crystal  symmetry  functional  surface energy [J/m2]
YWN2(012)  Pnma  r²SCAN  1.80
Ta2Be3Al(10-11)  P63/mmc  r²SCAN  2.85